Ti<sub>3</sub>C<sub>2</sub>N [Immm, No. 71]
functional: DFT-PBEsol
formation enthalpy: -1.30 eV atom⁻¹